1. InGaZnO4 in the amorphous state, Ga atom (bonded to 4 O; 2.37 Å from the defect) at interstitial H (charge +1; as a hydroxyl; nearest metals Ga at 2.4 Å, Ga at 2.6 Å, In at 2.7 Å, In at 2.8 Å and In at 2.8 Å): LAK on r²SCAN geometries (remark: such values missed their lab check; a learned potential made the glass) quadrupole coupling C_Q of ⁷¹Ga -30.3 MHz